Calculated properties

AM05 predicts that monoclinic HfMo2N4W in C2/m, No. 12 (+2% biaxial strain parallel to (001)) has a DOS near EF (about ±0.2 eV) of 0.370 states/eV per atom.